r2SCAN+rVV10 run on NH2/c(2×2)-Cl/Cu(100), θ(Cl) = 0.5 ML in fourfold hollow sites, coverage 0.99 per nm², intact (remark: a bond of the surface opens) finished: shortest bond from adsorbate N to surface Cu = 1.93 Å, shortest hydrogen bond (N-H···Cl, from the adsorbate's H to the acceptor) = 2.24 Å, largest change in N-H bond length on adsorption = -0.015 Å